| compound | case | method | remark | XPS chemical shift of Zr 3d5/2 from the substrate component [eV] | initial-state component of the Zr 3d5/2 binding energy shift with respect to the substrate line [eV] | core-hole screening contribution to the Zr 3d5/2 BE shift relative to the substrate signal [eV] |
|---|---|---|---|---|---|---|
| bare monoclinic ZrO2(-111) | surface Zr atom (bonded to 8 O; 4.6 Å below the adsorbate-free surface's top heavy atom; one of 2 alike) beside reacted F2 (split into 2 × F (on Zr)), coverage 0.75 per nm² | r2SCAN ΔSCF on r2SCAN+rVV10 geometries | its lab check passed, but had no case like this; other products may be lower; less sure for a transition metal in a compound | -0.10 | -0.07 | -0.03 |